Within transition-state theory on PBEsol with r2SCAN+rVV10's prefactor, an iron adatom on platinum (100) (remark: the same calculation in r2SCAN+rVV10 missed its lab check on barriers) is found to have an adatom hop rate per path along the easy diffusion direction at 25 °C of 5.8e-09 s⁻¹, an adatom hop rate per path along the easy diffusion direction at 100 °C of 9.1e-05 s⁻¹, an adatom hop rate per path along the easy diffusion direction at 250 °C of 5.5 s⁻¹ and an adatom hop rate per path along the easy diffusion direction at 400 °C of 2500 s⁻¹.